{"formula": "Sn2Ge2Pb3", "sg": "R3m", "xc": "PET-OMAD-S (machine-learned potential)", "frequency of the lowest Γ-point optical mode (negative values denote imaginary frequencies) [cm^-1]": 14.74}
{"formula": "Zn5Hg2Se7", "sg": "R3m, rhombohedral", "xc": "PET-OMat-S (machine-learned potential)", "frequency of the lowest Γ-point optical mode (negative values denote imaginary frequencies) [cm^-1]": 19.71}
{"formula": "Au9Li2Cu", "sg": "Cmmm, orthorhombic", "xc": "DFT (PBEsol)", "frequency of the lowest Γ-point optical mode (negative values denote imaginary frequencies) [cm^-1]": 53.52}
{"formula": "Co7Pd", "sg": "Imm2, orthorhombic", "xc": "EAM (force field)", "frequency of the lowest Γ-point optical mode (negative values denote imaginary frequencies) [cm^-1]": 82.68}
{"formula": "Ti3Ir2PdZnIn2", "sg": "Amm2", "xc": "MACE-MPA-0 (machine-learned potential)", "frequency of the lowest Γ-point optical mode (negative values denote imaginary frequencies) [cm^-1]": 51.46}
{"formula": "NbPt8", "sg": "I4/mmm", "xc": "PET-OMat-S (machine-learned potential)", "frequency of the lowest Γ-point optical mode (negative values denote imaginary frequencies) [cm^-1]": 89.93}
{"formula": "BaTaRhO6", "sg": "P312, trigonal", "xc": "DFT (PBEsol)", "frequency of the lowest Γ-point optical mode (negative values denote imaginary frequencies) [cm^-1]": 80.85}
{"formula": "Sc5Co4Pb", "sg": "P4/mmm, tetragonal", "xc": "PET-OMat-S (machine-learned potential)", "frequency of the lowest Γ-point optical mode (negative values denote imaginary frequencies) [cm^-1]": 39.49}
{"formula": "CuAu-ordered copper thiogallate", "sg": "P-4m2, tetragonal", "xc": "DFT (PBEsol)", "frequency of the lowest Γ-point optical mode (negative values denote imaginary frequencies) [cm^-1]": 82.71}
{"formula": "InScCl6", "sg": "C2, monoclinic", "xc": "PET-OMat-S+D3(BJ) (machine-learned potential)", "frequency of the lowest Γ-point optical mode (negative values denote imaginary frequencies) [cm^-1]": 71.28}
{"formula": "C20H14F4O4", "sg": "P-1, triclinic", "case": "under 0.5 GPa", "xc": "rVV10", "frequency of the lowest Γ-point optical mode (negative values denote imaginary frequencies) [cm^-1]": 37.17}
{"formula": "Mg5S3Se2", "sg": "Immm, orthorhombic", "xc": "PET-MAD-S 1.6 (machine-learned potential)", "frequency of the lowest Γ-point optical mode (negative values denote imaginary frequencies) [cm^-1]": 101.2}
{"formula": "Cs2Rb2Mg4Sb3As", "sg": "I4mm, tetragonal", "xc": "DFT (PBEsol)", "frequency of the lowest Γ-point optical mode (negative values denote imaginary frequencies) [cm^-1]": 49.88}
{"formula": "GaGeS3", "sg": "P-31m", "xc": "PET-OMAD-S+D3(BJ) (machine-learned potential)", "frequency of the lowest Γ-point optical mode (negative values denote imaginary frequencies) [cm^-1]": 74.57}
{"formula": "Ga4AlAs5", "sg": "I-4, tetragonal", "case": "under biaxial strain of +0.5% in the (001) plane", "xc": "DFT (PBEsol)", "frequency of the lowest Γ-point optical mode (negative values denote imaginary frequencies) [cm^-1]": 85.66}
{"formula": "C8H6S2", "sg": "P21/c, monoclinic", "xc": "rVV10", "frequency of the lowest Γ-point optical mode (negative values denote imaginary frequencies) [cm^-1]": 35.40}